O4ScY (space group Cm) | r²SCAN | hole polaron level above the VBM 1.85 eV | self-trapping energy E_ST of a hole 0.68 eV | STH level depth on oxygen 1.85 eV
CuInMg2S4 (space group I-42m) | r²SCAN | hole polaron level above the VBM 0.22 eV | self-trapping energy E_ST of a hole 0.06 eV